rutile SnO2, Vac_{O}-N_{O} associate by hybrid DFT (HSE06) => binding energy (positive if they attract) (N_O(0) + v_O(+2) → N_O–v_O(+2)) 0.36 eV, binding energy (positive if they attract) (N_O(0) + v_O(+1) → N_O–v_O(+1)) 1.38 eV
AlAs (F-43m), N migration by the vacancy mechanism, zinc-blende, on As's site, paired with a vacancy of As, charge -1 by hybrid DFT (HSE06) => migration barrier (in all three dimensions) 2.27 eV, top of the highest hop in which the guest moves 2.08 eV